Computed values

DFT (r2SCAN) gives an O atom (bonded to 2 In, 1 Ga and 1 Zn; 3.03 Å from the defect) at an O vacancy holding one H (charge +1; as H on metal; the missing O was bonded to 1 In, 1 Ga and 1 Zn; nearest metals Ga at 1.7 Å, Zn at 2.0 Å, In at 2.3 Å, Ga at 2.8 Å and Ga at 3.3 Å) in InGaZnO₄ in a low-density amorphous state at 5.53 g/cm³ (remark: not checked against measurements; a learned potential made the glass; includes a lasting rearrangement of the glass; without the cell's charged background, about 0.2 eV higher per unit of positive charge; with the core hole its sign may differ) an initial-state contribution to the O 1s binding energy shift from the average over O atoms in the defect-free film of 0.43 eV and an initial-state ΔBE(O 1s) vs. the same atom without the defect of 0.15 eV. DFT (r2SCAN) gives an O atom (bonded to 1 Ga and 2 Zn; 3.39 Å from the defect) at an O vacancy holding one H (charge -1; as H on metal; the missing O was bonded to 4 Zn; nearest metals Zn at 1.4 Å, Zn at 1.6 Å, Zn at 1.8 Å, Zn at 2.2 Å and Zn at 3.6 Å) in amorphous Ga-Zn oxide (Ga:Zn = 1:5) (remark: not checked against measurements; a learned potential made the glass; metals trap two of the electrons, and in HSE06 such forms are almost never as stable as charge +1; without the cell's charged background, about 0.2 eV higher per unit of positive charge; with the core hole its sign may differ) an initial-state contribution to the O 1s binding energy shift from the average over O atoms in the defect-free film of 0.01 eV and an initial-state ΔBE(O 1s) vs. the same atom without the defect of 0.18 eV. DFT (r2SCAN) gives an O atom (bonded to 3 In and 1 Ga; to 2 In and 1 Ga without the defect; 2.81 Å from the defect) at an O vacancy holding two H (charge +2; as one H on metal and a hydroxyl; the missing O was bonded to 3 In and 1 Ga; nearest metals In at 2.1 Å, Ga at 2.1 Å, In at 2.4 Å, In at 2.6 Å and In at 3.3 Å) in a-In-Ga-O (cation ratio In:Ga = 2:1) (remark: not checked against measurements; a learned potential made the glass; without the cell's charged background, about 0.2 eV higher per unit of positive charge; with the core hole its sign may differ) an initial-state contribution to the O 1s binding energy shift from the average over O atoms in the defect-free film of 0.74 eV and an initial-state ΔBE(O 1s) vs. the same atom without the defect of 0.07 eV. DFT (r2SCAN) predicts that an O atom (bonded to 1 In and 2 Ga; to 2 In and 2 Ga without the defect; 2.54 Å from the defect) at an O vacancy (charge +2; the missing O was bonded to 4 Ga; nearest metals Ga at 2.1 Å, Ga at 2.1 Å, Ga at 2.1 Å, Ga at 2.2 Å and Ga at 3.3 Å) in a-In-Ga-O (cation ratio In:Ga = 1:2) (remark: not checked against measurements; a learned potential made the glass; without the cell's charged background, about 0.2 eV higher per unit of positive charge; with the core hole its sign may differ) has an initial-state contribution to the O 1s binding energy shift from the average over O atoms in the defect-free film of -0.36 eV and an initial-state ΔBE(O 1s) vs. the same atom without the defect of -0.23 eV. DFT (r2SCAN) gives an O atom (bonded to 3 In and 1 Zn; 2.68 Å from the defect) at an O vacancy holding one H (charge +1; as H on metal; the missing O was bonded to 3 In and 1 Ga; nearest metals In at 2.1 Å, Ga at 2.2 Å, In at 2.3 Å, In at 2.7 Å and Zn at 3.0 Å) in amorphous oxide with a metal composition of In:Ga:Zn = 4:1:1 (remark: not checked against measurements; a learned potential made the glass; without the cell's charged background, about 0.2 eV higher per unit of positive charge; with the core hole its sign may differ) an initial-state contribution to the O 1s binding energy shift from the average over O atoms in the defect-free film of 0.58 eV and an initial-state ΔBE(O 1s) vs. the same atom without the defect of 0.16 eV. DFT (r2SCAN) gives interstitial H (charge +1) in amorphous oxide with a metal composition of In:Ga:Zn = 5:1:6 (remark: not checked against measurements; a learned potential made the glass; without the cell's charged background, about 0.2 eV higher per unit of positive charge; with the core hole its sign may differ; some sites include a lasting rearrangement of the glass) an initial-state O 1s BE shift (avg. over non-OH O within 4 Å of the defect vs. same atoms without it, avg. of 16 sites) of 0.08 eV, an initial-state ΔE_B(O 1s) (mean for non-hydroxyl O within 4 Å of the defect, referenced to the same atoms in the defect-free cell, lowest of 16 sites) of 0.00 eV and a defect-induced change in the average initial-state 1s binding energy of the same non-hydroxyl oxygen atoms within 4 Å of the defect (maximum across 16 sites) of 0.21 eV. DFT (r2SCAN) predicts that an O atom (bonded to 1 In and 2 Ga; 1.32 Å from the defect) at interstitial H (charge -1; as a hydroxyl; nearest metals Ga at 2.5 Å, Ga at 2.5 Å, In at 2.5 Å, In at 2.6 Å and In at 2.7 Å) in amorphous In-Ga oxide (In:Ga = 3:1) (remark: not checked against measurements; a learned potential made the glass; metals trap two of the electrons, and in HSE06 such forms are almost never as stable as charge +1; without the cell's charged background, about 0.2 eV higher per unit of positive charge; with the core hole its sign may differ) has an initial-state contribution to the O 1s binding energy shift from the average over O atoms in the defect-free film of -0.03 eV and an initial-state ΔBE(O 1s) vs. the same atom without the defect of -0.39 eV. DFT (r2SCAN) gives an O atom (bonded to 3 In; 3.39 Å from the defect) at an O vacancy (charge +2; the missing O was bonded to 4 In; nearest metals In at 2.1 Å, In at 2.4 Å, In at 2.6 Å, In at 2.6 Å and Zn at 3.4 Å) in amorphous oxide with a metal composition of In:Ga:Zn = 10:1:1 (remark: not checked against measurements; a learned potential made the glass; without the cell's charged background, about 0.2 eV higher per unit of positive charge; with the core hole its sign may differ) an initial-state contribution to the O 1s binding energy shift from the average over O atoms in the defect-free film of 0.22 eV and an initial-state ΔBE(O 1s) vs. the same atom without the defect of 0.22 eV. DFT (r2SCAN) gives an O atom (bonded to 2 In and 1 Zn; 3.02 Å from the defect) at an O vacancy holding one H (charge +1; as H on metal; the missing O was bonded to 1 In, 1 Ga and 2 Zn; nearest metals Zn at 2.0 Å, Zn at 2.0 Å, In at 2.5 Å, Ga at 2.9 Å and Ga at 3.2 Å) in amorphous oxide with a metal composition of In:Ga:Zn = 3:1:2 (remark: not checked against measurements; a learned potential made the glass; without the cell's charged background, about 0.2 eV higher per unit of positive charge; with the core hole its sign may differ) an initial-state contribution to the O 1s binding energy shift from the average over O atoms in the defect-free film of -0.78 eV and an initial-state ΔBE(O 1s) vs. the same atom without the defect of -0.06 eV. DFT (r2SCAN) predicts that an O atom (bonded to 1 In and 3 Zn; 2.76 Å from the defect) at an O vacancy (charge +2; the missing O was bonded to 4 Zn; nearest metals Zn at 2.0 Å, Zn at 2.4 Å, Zn at 2.4 Å, Zn at 2.5 Å and Zn at 3.2 Å) in a-In-Zn-O (cation ratio In:Zn = 1:5) (remark: not checked against measurements; a learned potential made the glass; includes a lasting rearrangement of the glass; without the cell's charged background, about 0.2 eV higher per unit of positive charge; with the core hole its sign may differ) has an initial-state contribution to the O 1s binding energy shift from the average over O atoms in the defect-free film of 0.20 eV and an initial-state ΔBE(O 1s) vs. the same atom without the defect of 0.55 eV. DFT (r2SCAN) predicts that an O atom (bonded to 2 In and 1 Ga; 2.76 Å from the defect) at an O vacancy holding one H (charge +1; as H on metal; the missing O was bonded to 1 Ga and 2 Zn; nearest metals Ga at 1.9 Å, Zn at 2.0 Å, Zn at 2.3 Å, In at 3.0 Å and Ga at 3.4 Å) in amorphous oxide with a metal composition of In:Ga:Zn = 5:1:3 (remark: not checked against measurements; a learned potential made the glass; without the cell's charged background, about 0.2 eV higher per unit of positive charge; with the core hole its sign may differ) has an initial-state contribution to the O 1s binding energy shift from the average over O atoms in the defect-free film of 0.60 eV and an initial-state ΔBE(O 1s) vs. the same atom without the defect of 0.18 eV. DFT (r2SCAN) predicts that an O atom (bonded to 2 In and 1 Zn; 2.97 Å from the defect) at interstitial H (charge +1; as a hydroxyl; nearest metals Ga at 2.4 Å, In at 2.7 Å, Ga at 2.8 Å, In at 2.8 Å and In at 2.8 Å) in amorphous oxide with a metal composition of In:Ga:Zn = 4:2:3 (remark: not checked against measurements; a learned potential made the glass; without the cell's charged background, about 0.2 eV higher per unit of positive charge; with the core hole its sign may differ) has an initial-state contribution to the O 1s binding energy shift from the average over O atoms in the defect-free film of -0.20 eV and an initial-state ΔBE(O 1s) vs. the same atom without the defect of 0.21 eV.